Q: What does HSE06 hybrid DFT give for Mg2PdGa8 (P4/mmm)?
A: The density of states within about 0.4 eV of the Fermi level is 0.306 states/eV per atom.

Q: What does HSE06 hybrid DFT give for a neutral O vacancy (next to 2 Ru) in Sr3TiRuO7 (I4mm) (48-atom cell, from the pure elements) (remark: doubtful: it includes the strain energy of another functional's geometry)?
A: The defect formation energy is 2.98 eV.

Task: estimate the optB86b-vdW result for the (10-10) surface of MnAl6Si2 (P-62m) (17.7 Å film).
Answer: work function 3.95 eV

Q: What does r2SCAN meta-GGA give for the (001) surface of NbIrB3 (Cmcm) (9.5 Å film)?
A: The surface energy is 2.49 J/m².

Q: What does PET-OMAD-S (machine-learned potential) give for monoclinic Cu2GaBS4 (#5)?
A: The volume is 15.9 Å³ per atom.

Q: What does r2SCAN meta-GGA give for a neutral B vacancy in PtPdAgB (R3m) (28-atom cell)?
A: The mean outward shift of the defect site's first shell of neighbours is -0.039 Å and the largest shift of a host atom is 0.132 Å.

Task: estimate the r2SCAN meta-GGA result for monoclinic ScGa2InO6 (#15).
Answer: volume 12.1 Å³ per atom

Task: estimate the r2SCAN meta-GGA result for triclinic Sn2PbGe2STe4 (#1).
Answer: onset of strong absorption (10 per μm) 1.171 eV, reflectance at 589 nm 59.31 %, refractive index at 589 nm 4.640, extinction coefficient at 589 nm 3.716, refractive index at 193 nm 1.202 and extinction coefficient at 193 nm 1.722

Task: estimate the r2SCAN meta-GGA result for Sn incorporated on the Si sublattice (next to 6 Pt and 3 Ti) in monoclinic Ti3Pt4Si4 (#12) (1 out of 12).
Answer: lattice constant a 7.878 Å, lattice constant b 12.72 Å, lattice constant c 3.931 Å, mean distance from the doped site to its 9 nearest neighbours 2.746 Å and change in volume per atom 2.418 %

Q: What does optB88-vdW give for monoclinic PtInF6 (#12) (remark: doubtful: the average over energy may be far from the value at the Fermi level itself, and can even change the other way)?
A: The density of states within about 0.2 eV of the Fermi level is 0.560 states/eV per atom.

Task: estimate the GGA-PBEsol result for monoclinic MoInO4 (#14).
Answer: volume 11.9 Å³ per atom

Q: What does optB88-vdW give for a (100) slab of orthorhombic InMnF3 (#40) (8.1 Å slab) (remark: not the ground state)?
A: The ionization potential is 5.18 eV.

Q: What does GGA-PBEsol give for a (11-20) slab of hexagonal KLuO2 (#194) (8.4 Å slab)?
A: The electron affinity is 1.16 eV.

Task: estimate the GGA-PBEsol result for tetragonal ordered Ge0.25Si0.75 (#115).
Answer: volume 20.6 Å³ per atom

Q: What does r2SCAN+rVV10 give for a neutral Sn-on-Ge antisite defect (next to 2 Ge, 1 Si and 1 Sn) in monoclinic ordered Si0.5Ge0.4Sn0.1 (#8) (30-atom supercell, referenced to the pure elements)?
A: The defect formation energy is 0.37 eV.

Q: What does r2SCAN meta-GGA give for a (11-20) slab of hexagonal ordered ZrSb0.5P0.5 (#194) (7.6 Å slab)?
A: The work function is 4.03 eV.

Q: What does HSE06 hybrid DFT give for a (11-20) slab of rhombohedral CdGaSbTe (#160) (8.8 Å slab)?
A: The electron affinity is 3.57 eV.

Task: estimate the HISS result for a (110) slab of tetragonal SrMg4 (#87) (10.2 Å slab).
Answer: theoretical band gap 0.00 eV

Task: estimate the r2SCAN meta-GGA result for a neutral Sn vacancy defect in monoclinic CdSnGeO5 (#15) (32-atom supercell, referenced to the pure elements).
Answer: defect formation energy 12.03 eV

Q: What does r2SCAN meta-GGA give for monoclinic Cu2AlGaO4 (#10)?
A: The volume is 10.4 Å³ per atom.

Task: estimate the HSE06 hybrid DFT result for Ge incorporated on the Al sublattice in tetragonal YIrAl4Si2 (#123) (1 out of 16) (remark: doubtful: it includes the strain energy of another functional's geometry).
Answer: substitution energy 1.02 eV

Q: What does GGA-PBEsol give for orthorhombic Hf6VZn5 (#65)?
A: The longitudinal speed of sound in a polycrystal is 3.990 km/s, the transverse speed of sound in a polycrystal is 1.950 km/s and the elastic Debye temperature is 251.9 K.

Q: What does DFT-LDA give for P substituting for C in Ge3SiC (C2/m) (1 in 6) (remark: doubtful: it includes the strain energy of another functional's geometry)?
A: The substitution energy is -1.90 eV.

Q: What does optB86b-vdW give for vanadium incorporated on the Nb sublattice in tetragonal Sr3Nb2O7 (#139) (1 out of 4)?
A: The density of states within about 0.4 eV of the Fermi level is 0.236 states/eV per atom, the spin polarisation near the Fermi level is 7.69 %, the net spin moment of the cell is 2.457 μB and the largest spin moment on one atom is 1.818 μB.

Q: What does HISS give for hexagonal Zr6AlAs2 (#189)?
A: The volume is 20.1 Å³ per atom.

Q: What does r2SCAN meta-GGA give for Ni incorporated on the Co sublattice in Heusler TiCo2Al (1 out of 16)?
A: The density of states within about 0.4 eV of the Fermi level is 0.327 states/eV per atom, the spin polarisation near the Fermi level is 88.99 %, the net spin moment of the cell is 9 μB and the largest spin moment on one atom is 0.900 μB.

Q: What does r2SCAN meta-GGA give for Sr2NiTaO6 (I4/m)?
A: The density of states within about 0.4 eV of the Fermi level is 0.114 states/eV per atom, the spin polarisation near the Fermi level is 94.31 % and the largest spin moment on one atom is 0.962 μB.

Q: What does r2SCAN meta-GGA give for C incorporated on the N sublattice (site 8 of 8) in trigonal ordered Ga0.75Al0.25N (#156) (with 4.17% carbon)?
A: The lattice constant a is 3.172 Å, the lattice constant c is 20.66 Å, the mean distance from the doped site to its 4 nearest neighbours is 1.969 Å and the change in volume per atom is 0.718 %.

Q: What does WC give for a (11-20) slab of rhombohedral BaVF6 (#148) (7.4 Å slab)?
A: The largest spin moment on one atom is 0.926 μB.

Task: estimate the r2SCAN meta-GGA result for a neutral O vacancy (next to 4 Sc) in CaMgSc4O8 (R3m) (28-atom cell).
Answer: theoretical widest gap near the Fermi level 2.783 eV and theoretical gap between filled and empty levels 1.562 eV

Q: What does GW (G₀W₀@r2SCAN) give for a (010) slab of orthorhombic IrPTe (#29) (6.1 Å slab)?
A: The theoretical band gap is 1.61 eV.

Q: What does GGA-PBEsol give for Tm2Ni2Al (Immm)?
A: The lattice constant a is 4.066 Å, the lattice constant b is 5.265 Å, the lattice constant c is 8.316 Å, the density is 8.996 g/cm³, the mean distance to the nearest neighbour is 2.617 Å and the shortest distance between two atoms is 2.464 Å.